Calculated properties

| compound | symmetry | functional | C11 [GPa] | C12 [GPa] | C44 [GPa] |
|---|---|---|---|---|---|
| Y4PtZn | F-43m | DFT-r2SCAN | 104 | 41.4 | 25.3 |